MVS run on tetragonal TiIrRhGa (I-4m2, No. 119) finished: density of states within about 0.4 eV of the Fermi energy = 0.291 states/eV per atom